At the r2SCAN level, a (010) slab of orthorhombic HfTi2Al [Cmcm] shows a surface formation energy of 2.05 J/m².